Relaxed structures from a DFT study of Te on Sb's site at the Sb core of the 30° Shockley partial in AlSb (F-43m)

They can include metastable forms and reference structures, such as a clean host or a free molecule. Learned potentials proposed many of the starting structures, and made any amorphous part.

The defect in the dipole's cell (Al288Sb287Te, charge -2, net moment 1 μB), relaxed in r2SCAN:
576
Lattice="23.3494 -21.4254 1.0394 22.1577 21.4254 -0.9375 0 0 17.4789" pbc="T T T"
Sb 13.614 10.232 -0.395
Al 16.154 11.119 -0.261
Al 31.306 11.165 -0.336
Sb 18.737 6.673 -0.213
Sb 26.322 6.669 -0.182
Al 21.264 7.554 -0.178
Al 28.835 7.562 -0.242
Sb 21.235 10.229 -0.192
Sb 28.804 10.234 -0.247
Al 23.759 11.115 -0.188
Sb 16.179 13.803 -0.233
Al 18.718 14.688 -0.156
Al 26.278 14.675 -0.187
Al 18.799 3.997 -0.143
Al 26.394 3.996 -0.122
Sb 23.757 13.788 -0.15
Sb 26.283 17.346 -0.106
Sb 18.777 17.364 -0.063
Al 21.313 18.269 -0.035
Sb 14 -0.47 0.073
Al 14.107 -3.141 0.239
Al 29.269 -3.127 0.253
Sb 31.914 -7.578 0.428
Sb 11.64 -4.104 0.436
Sb 34.463 -3.917 0.416
Al 11.667 -6.749 0.453
Al 34.444 -6.624 0.526
Sb 9.143 -7.606 0.638
Al 6.642 -3.219 0.732
Al 37.024 -3.069 0.91
Te 6.738 -0.566 1.027
Al 4.283 0.402 1.009
Sb 44.843 -0.476 1.186
Al 42.363 0.446 1.242
Sb 37.194 -0.408 1.368
Sb 4.669 3.057 1.355
Al 7.285 3.81 1.557
Al 37.583 4.08 1.62
Sb 7.285 6.546 1.576
Sb 37.625 6.742 1.66
Al 9.81 7.51 1.717
Sb 35.075 3.258 1.809
Al 32.593 7.628 1.798
Sb 32.575 10.286 1.82
Al 12.346 11.158 1.763
Sb 12.447 3.039 1.864
Sb 14.92 6.669 1.872
Sb 30.102 6.68 1.935
Sb 17.436 10.239 1.935
Al 27.542 11.124 1.946
Sb 10.169 -0.536 1.95
Al 14.961 3.982 1.955
Al 30.164 4.004 2.001
Sb 22.538 6.668 2.014
Al 17.452 7.558 1.958
Al 25.057 7.557 2.004
Sb 25.024 10.23 1.993
Al 19.968 11.123 1.991
Sb 19.98 13.8 2.03
Sb 27.535 13.793 1.983
Al 22.509 14.69 2.047
Sb 32.743 -0.458 2.116
Sb 20.088 3.11 2.062
Sb 27.659 3.104 2.067
Al 22.606 3.994 2.076
Sb 22.552 17.366 2.139
Al 25.078 18.269 2.116
Sb 17.747 -0.453 2.22
Sb 25.306 -0.467 2.22
Al 12.625 0.356 2.213
Al 20.245 0.439 2.209
Al 27.815 0.43 2.18
Sb 20.398 -18.301 2.401
Al 22.924 -17.399 2.376
Al 22.995 -6.697 2.447
Sb 15.369 -4.023 2.434
Sb 22.932 -4.023 2.369
Al 17.868 -3.125 2.366
Al 25.453 -3.139 2.379
Sb 22.998 -14.722 2.451
Al 17.979 -13.804 2.505
Al 25.531 -13.839 2.474
Sb 25.555 -11.16 2.492
Sb 17.982 -11.134 2.526
Al 20.5 -10.252 2.483
Sb 20.474 -7.579 2.457
Sb 28.08 -7.604 2.507
Al 15.423 -6.692 2.51
Sb 30.566 -4.022 2.479
Al 33.09 -3.083 2.531
Al 12.942 -10.273 2.636
Al 28.093 -10.286 2.552
Sb 12.923 -7.615 2.63
Al 30.609 -6.701 2.586
Al 10.379 -3.089 2.584
Al 35.055 0.718 2.616
Sb 33.171 -11.208 2.698
Sb 35.715 -7.566 2.742
Al 7.883 -6.707 2.837
Sb 7.891 -4.047 2.91
Al 38.264 -6.707 2.981
Sb 38.32 -4.027 3.071
Al 40.884 -3.149 3.174
Sb 3.069 -0.475 3.214
Al 0.582 0.447 3.286
Sb 41.139 -0.48 3.414
Al 38.646 0.394 3.512
Sb 8.629 2.999 3.817
Sb 38.806 3.094 3.751
Sb 11.116 6.654 3.936
Al 36.367 7.64 3.856
Al 11.14 3.963 3.99
Al 33.874 4.186 4.003
Sb 33.834 6.826 3.991
Al 13.641 7.573 4.033
Sb 13.629 10.264 3.975
Al 31.314 11.156 4.025
Al 28.839 7.571 4.124
Sb 28.805 10.242 4.121
Al 16.166 11.144 4.109
Sb 16.182 13.826 4.141
Al 9.065 0.316 4.193
Sb 16.276 3.112 4.174
Sb 31.433 3.108 4.173
Al 18.8 3.998 4.229
Al 26.39 3.994 4.246
Sb 18.738 6.675 4.158
Sb 26.327 6.669 4.186
Al 21.265 7.557 4.192
Sb 21.239 10.233 4.177
Al 23.764 11.123 4.182
Sb 23.768 13.797 4.221
Al 18.723 14.701 4.22
Al 26.289 14.693 4.183
Al 31.525 0.41 4.325
Sb 23.88 3.102 4.272
Sb 18.777 17.377 4.321
Sb 26.322 17.365 4.27
Al 21.317 18.28 4.344
Sb 13.969 -0.466 4.416
Sb 21.517 -0.457 4.407
Sb 29.028 -0.467 4.407
Al 16.457 0.439 4.379
Al 24.026 0.429 4.391
Sb 24.179 -18.302 4.549
Al 21.65 -3.129 4.539
Al 19.149 -17.404 4.603
Al 26.734 -17.424 4.566
Al 21.741 -13.831 4.643
Sb 24.267 -7.593 4.64
Al 19.203 -6.686 4.638
Sb 19.138 -4.014 4.561
Sb 26.737 -4.036 4.585
Al 14.095 -3.132 4.615
Al 29.259 -3.131 4.629
Sb 19.221 -14.724 4.673
Sb 26.801 -14.74 4.651
Al 29.353 -13.877 4.745
Sb 21.76 -11.153 4.664
Sb 29.374 -11.182 4.746
Al 24.286 -10.269 4.671
Al 16.719 -10.241 4.716
Sb 16.689 -7.573 4.693
Al 26.796 -6.712 4.675
Sb 14.204 -11.124 4.814
Sb 31.919 -7.574 4.794
Al 11.653 -6.715 4.812
Sb 11.611 -4.059 4.757
Sb 34.481 -3.915 4.78
Al 31.909 -10.273 4.858
Al 34.452 -6.623 4.892
Sb 9.141 -7.607 4.994
Al 6.671 -3.127 5.144
Al 35.109 0.719 5.232
Al 37.062 -3.104 5.26
Sb 6.794 -0.459 5.405
Al 4.348 0.489 5.385
Sb 44.84 -0.463 5.572
Al 42.337 0.443 5.644
Sb 37.417 -0.477 5.719
Sb 4.663 3.146 5.715
Al 7.251 4.002 5.869
Al 37.608 4.083 5.949
Sb 7.265 6.684 5.918
Sb 37.635 6.743 6.008
Sb 35.118 3.236 6.13
Al 9.816 7.546 6.087
Al 12.353 11.172 6.137
Sb 12.469 3.099 6.231
Sb 14.93 6.689 6.246
Al 32.587 7.645 6.202
Sb 32.571 10.303 6.205
Al 14.989 4.008 6.336
Al 30.155 4.011 6.338
Sb 30.098 6.688 6.303
Al 17.461 7.569 6.331
Sb 17.442 10.247 6.304
Al 27.543 11.124 6.318
Sb 20.087 3.11 6.433
Sb 27.653 3.105 6.435
Al 22.607 3.992 6.448
Sb 22.538 6.668 6.384
Al 25.058 7.557 6.371
Sb 25.025 10.23 6.362
Al 19.975 11.128 6.361
Sb 19.99 13.804 6.398
Sb 27.535 13.794 6.354
Al 22.519 14.698 6.416
Sb 10.287 -0.489 6.543
Sb 32.959 -0.397 6.471
Sb 22.573 17.374 6.506
Al 25.1 18.289 6.476
Sb 25.281 -0.471 6.596
Sb 17.726 -0.45 6.589
Al 12.74 0.449 6.595
Al 20.234 0.437 6.575
Al 27.776 0.431 6.574
Al 22.923 -17.402 6.744
Sb 22.929 -4.025 6.735
Al 17.861 -3.121 6.736
Al 25.449 -3.142 6.748
Sb 20.393 -18.302 6.774
Sb 23 -14.724 6.82
Al 25.536 -13.841 6.837
Sb 20.475 -7.58 6.822
Al 22.994 -6.698 6.815
Sb 15.359 -4.021 6.804
Sb 30.592 -3.999 6.844
Al 17.986 -13.802 6.868
Sb 25.56 -11.16 6.858
Sb 17.985 -11.133 6.889
Al 20.502 -10.252 6.85
Al 28.097 -10.277 6.916
Sb 28.09 -7.593 6.874
Al 15.417 -6.689 6.88
Al 10.355 -3.135 6.93
Al 33.121 -3.047 6.888
Al 12.933 -10.245 7.009
Sb 12.905 -7.578 7
Al 30.623 -6.684 6.952
Sb 33.177 -11.181 7.073
Sb 35.716 -7.555 7.117
Al 7.889 -6.732 7.206
Sb 7.886 -4.074 7.284
Al 38.262 -6.698 7.363
Sb 38.305 -4.016 7.468
Al 40.865 -3.135 7.553
Sb 3.119 -0.452 7.57
Al 8.067 0.428 7.662
Al 0.628 0.451 7.653
Sb 41.051 -0.457 7.819
Al 38.548 0.476 7.961
Sb 8.486 3.077 8.072
Sb 38.788 3.152 8.132
Al 36.372 7.609 8.211
Al 11.078 3.902 8.347
Al 33.87 4.059 8.344
Sb 11.081 6.612 8.305
Sb 33.859 6.729 8.346
Sb 13.619 10.245 8.346
Al 13.616 7.547 8.406
Al 31.309 11.171 8.401
Sb 31.395 3.131 8.53
Sb 18.739 6.677 8.53
Al 28.837 7.566 8.497
Sb 21.24 10.235 8.549
Sb 28.806 10.239 8.492
Al 16.16 11.127 8.479
Sb 16.185 13.81 8.507
Al 31.604 0.468 8.613
Sb 16.28 3.112 8.551
Sb 23.884 3.101 8.643
Al 18.804 3.999 8.603
Al 26.394 3.997 8.617
Sb 26.323 6.671 8.557
Al 21.266 7.559 8.563
Al 23.765 11.125 8.552
Sb 23.77 13.8 8.592
Al 18.724 14.694 8.583
Al 26.292 14.699 8.556
Sb 26.329 17.374 8.642
Sb 29.098 -0.459 8.741
Sb 18.785 17.37 8.677
Al 21.324 18.277 8.704
Sb 13.948 -0.465 8.823
Sb 21.516 -0.461 8.768
Al 16.449 0.44 8.764
Al 24.018 0.427 8.765
Sb 24.185 -18.295 8.916
Al 26.729 -17.398 8.939
Sb 19.14 -4.021 8.923
Al 21.651 -3.133 8.906
Al 19.151 -17.395 8.977
Sb 19.22 -14.717 9.042
Sb 26.799 -14.719 9.029
Al 21.744 -13.828 9.011
Sb 21.762 -11.151 9.033
Al 24.29 -10.267 9.039
Sb 24.272 -7.59 9.008
Al 19.203 -6.693 9.002
Al 26.802 -6.709 9.044
Sb 26.745 -4.03 8.952
Al 14.092 -3.134 8.987
Al 29.271 -3.126 8.991
Al 29.342 -13.838 9.125
Sb 29.369 -11.154 9.124
Al 16.718 -10.254 9.081
Sb 16.69 -7.585 9.055
Sb 14.206 -11.153 9.162
Al 31.909 -10.261 9.232
Sb 31.916 -7.564 9.168
Al 11.64 -6.671 9.19
Sb 11.582 -3.994 9.156
Sb 34.465 -3.911 9.155
Al 34.448 -6.616 9.266
Sb 9.141 -7.597 9.375
Al 6.696 -3.155 9.526
Al 37.025 -3.065 9.649
Sb 6.837 -0.486 9.818
Al 4.361 0.455 9.792
Sb 44.866 -0.468 9.915
Al 42.379 0.448 9.976
Sb 37.191 -0.404 10.104
Sb 4.632 3.126 10.089
Al 7.199 3.997 10.228
Sb 7.254 6.681 10.285
Al 37.583 4.083 10.354
Sb 37.625 6.745 10.388
Sb 35.075 3.261 10.546
Al 9.807 7.536 10.459
Al 32.593 7.625 10.535
Al 12.35 11.167 10.506
Sb 12.422 3.053 10.589
Sb 14.913 6.664 10.615
Sb 32.575 10.283 10.556
Al 14.956 3.977 10.702
Al 30.163 4.002 10.739
Sb 30.102 6.678 10.672
Al 17.447 7.556 10.7
Al 25.057 7.554 10.743
Sb 17.434 10.237 10.676
Sb 25.022 10.226 10.733
Al 19.967 11.123 10.731
Al 27.54 11.116 10.687
Sb 27.529 13.783 10.726
Sb 20.092 3.108 10.803
Sb 27.659 3.102 10.805
Al 22.608 3.993 10.816
Sb 22.538 6.667 10.754
Sb 19.981 13.801 10.769
Al 22.511 14.695 10.786
Al 25.088 18.281 10.85
Sb 17.759 -0.458 10.943
Sb 32.741 -0.456 10.855
Al 20.253 0.437 10.937
Al 27.814 0.428 10.917
Sb 22.561 17.37 10.878
Sb 25.306 -0.47 10.954
Al 12.662 0.404 11.006
Sb 20.402 -18.298 11.139
Al 22.928 -17.397 11.112
Sb 22.932 -4.025 11.103
Al 17.87 -3.129 11.098
Al 25.454 -3.143 11.117
Sb 23.001 -14.721 11.19
Al 17.981 -13.805 11.241
Al 25.533 -13.833 11.214
Sb 25.556 -11.155 11.234
Al 20.502 -10.253 11.22
Sb 20.475 -7.58 11.191
Al 15.425 -6.702 11.242
Al 22.997 -6.7 11.185
Sb 15.37 -4.034 11.163
Sb 30.566 -4.018 11.22
Sb 17.983 -11.135 11.26
Al 28.091 -10.277 11.3
Sb 12.922 -7.618 11.332
Sb 28.079 -7.597 11.252
Al 30.61 -6.697 11.329
Al 33.091 -3.08 11.271
Sb 33.174 -11.188 11.442
Al 12.941 -10.276 11.353
Al 35.053 0.721 11.354
Sb 35.717 -7.559 11.483
Al 10.393 -3.239 11.45
Al 7.883 -6.75 11.591
Al 38.266 -6.704 11.72
Sb 7.887 -4.098 11.68
Sb 38.32 -4.024 11.81
Al 40.882 -3.147 11.909
Sb 10.434 -0.655 11.928
Sb 3.074 -0.461 11.95
Al 0.586 0.45 12.028
Al 8.059 0.432 12.031
Sb 41.137 -0.477 12.142
Al 38.645 0.399 12.245
Sb 8.479 3.077 12.415
Sb 38.805 3.1 12.489
Al 36.368 7.635 12.586
Al 11.076 3.887 12.72
Al 33.873 4.185 12.741
Sb 11.078 6.599 12.674
Sb 33.834 6.825 12.729
Sb 13.615 10.24 12.715
Al 13.61 7.541 12.775
Al 16.153 11.129 12.849
Al 31.313 11.129 12.769
Sb 16.278 3.1 12.914
Sb 31.432 3.107 12.912
Sb 18.736 6.673 12.898
Sb 26.325 6.663 12.925
Al 21.263 7.555 12.932
Al 28.837 7.561 12.864
Sb 21.236 10.23 12.917
Sb 28.802 10.228 12.86
Al 23.761 11.119 12.921
Sb 16.173 13.815 12.879
Al 26.285 14.688 12.924
Sb 23.881 3.098 13.011
Al 18.799 3.997 12.968
Al 26.39 3.99 12.985
Sb 23.764 13.793 12.96
Al 18.714 14.694 12.957
Sb 26.321 17.359 13.007
Sb 21.524 -0.46 13.138
Sb 29.025 -0.467 13.146
Al 16.525 0.43 13.128
Al 24.031 0.426 13.126
Al 31.522 0.41 13.065
Sb 18.767 17.371 13.057
Al 21.305 18.276 13.075
Sb 14.056 -0.481 13.16
Sb 24.171 -18.298 13.292
Al 19.151 -17.402 13.342
Al 26.716 -17.405 13.318
Sb 19.142 -4.018 13.293
Sb 26.736 -4.038 13.328
Al 21.653 -3.132 13.274
Sb 19.221 -14.722 13.412
Sb 26.794 -14.726 13.401
Al 21.743 -13.831 13.383
Sb 21.759 -11.153 13.405
Al 24.287 -10.271 13.416
Sb 16.692 -7.58 13.426
Sb 24.266 -7.594 13.383
Al 19.205 -6.69 13.372
Al 26.796 -6.715 13.423
Al 14.116 -3.157 13.355
Al 29.258 -3.131 13.37
Al 29.344 -13.863 13.51
Sb 29.371 -11.172 13.501
Sb 14.205 -11.131 13.536
Al 16.72 -10.247 13.451
Sb 31.919 -7.571 13.538
Sb 34.48 -3.914 13.521
Al 31.909 -10.271 13.605
Al 11.691 -6.831 13.57
Al 34.451 -6.622 13.634
Sb 11.681 -4.207 13.551
Sb 9.151 -7.641 13.743
Al 6.674 -3.134 13.887
Al 37.062 -3.102 13.999
Al 35.109 0.72 13.969
Sb 6.772 -0.466 14.184
Al 4.311 0.449 14.163
Sb 44.816 -0.466 14.299
Al 42.32 0.445 14.377
Sb 37.419 -0.475 14.455
Sb 4.626 3.113 14.46
Al 7.212 3.932 14.618
Al 37.607 4.086 14.688
Sb 7.261 6.629 14.666
Sb 37.631 6.747 14.748
Al 9.806 7.516 14.832
Sb 35.117 3.236 14.87
Al 32.586 7.633 14.945
Al 12.345 11.158 14.876
Sb 12.437 3.034 14.957
Sb 14.913 6.661 14.981
Sb 30.096 6.681 15.044
Sb 17.431 10.233 15.042
Sb 32.574 10.288 14.951
Al 14.958 3.976 15.065
Al 30.154 4.007 15.079
Sb 22.538 6.666 15.122
Al 17.446 7.553 15.068
Al 25.057 7.552 15.11
Sb 25.021 10.224 15.101
Al 19.964 11.116 15.099
Al 27.54 11.112 15.056
Sb 19.977 13.792 15.136
Sb 27.53 13.779 15.092
Sb 10.353 -0.685 15.183
Sb 32.958 -0.397 15.21
Sb 20.091 3.108 15.171
Sb 27.652 3.102 15.176
Al 22.609 3.992 15.186
Al 22.505 14.684 15.152
Sb 22.546 17.358 15.24
Al 25.068 18.261 15.203
Sb 17.773 -0.458 15.337
Sb 25.277 -0.472 15.338
Al 12.755 0.377 15.326
Al 20.266 0.437 15.317
Al 27.774 0.429 15.315
Sb 20.39 -18.301 15.516
Al 22.921 -17.401 15.491
Sb 15.383 -4.035 15.544
Sb 22.926 -4.025 15.475
Al 17.88 -3.13 15.476
Al 25.446 -3.142 15.489
Sb 22.999 -14.723 15.565
Al 17.984 -13.802 15.607
Al 25.537 -13.845 15.593
Sb 25.56 -11.163 15.608
Sb 17.982 -11.133 15.63
Al 20.499 -10.251 15.59
Sb 20.471 -7.579 15.562
Sb 28.09 -7.602 15.625
Al 15.431 -6.704 15.621
Al 22.991 -6.698 15.556
Sb 30.59 -4 15.585
Al 33.12 -3.048 15.629
Al 28.1 -10.291 15.679
Al 30.62 -6.686 15.696
Al 10.423 -3.26 15.718
Sb 33.172 -11.205 15.813
Al 12.95 -10.3 15.755
Sb 12.942 -7.652 15.756
Sb 35.711 -7.566 15.856
Al 7.887 -6.756 15.944
Sb 7.903 -4.102 16.01
Al 38.257 -6.704 16.101
Sb 38.301 -4.021 16.207
Al 40.86 -3.138 16.291
Sb 3.03 -0.484 16.3
Al 8.213 0.298 16.39
Al 0.566 0.453 16.391
Sb 41.045 -0.459 16.557
Al 38.544 0.477 16.7
Sb 8.513 2.968 16.804
Sb 38.784 3.153 16.873
Sb 11.079 6.576 17.042
Al 36.375 7.6 16.962
Al 11.093 3.857 17.099
Al 33.87 4.056 17.086
Sb 33.859 6.726 17.09
Al 13.608 7.532 17.143
Sb 16.278 3.107 17.281
Sb 31.394 3.13 17.272
Al 31.604 0.466 17.353
Sb 23.883 3.102 17.383
Sb 21.521 -0.46 17.522
Sb 29.097 -0.459 17.482
Al 16.481 0.438 17.493
Al 24.021 0.429 17.511
Al 21.653 -3.132 17.65
Sb 24.181 -18.301 17.665
Al 19.147 -17.394 17.718
Al 26.739 -17.426 17.702
Sb 24.268 -7.588 17.749
Al 19.204 -6.693 17.748
Sb 19.144 -4.022 17.672
Sb 26.742 -4.029 17.693
Sb 19.216 -14.716 17.784
Sb 26.803 -14.745 17.781
Al 21.739 -13.827 17.754
Sb 21.758 -11.149 17.774
Al 16.718 -10.255 17.826
Al 24.285 -10.266 17.782
Sb 16.692 -7.586 17.805
Al 26.799 -6.707 17.785
Al 29.364 -13.912 17.899
Sb 14.21 -11.165 17.925
Sb 29.378 -11.208 17.877
Al 31.905 -10.278 17.972
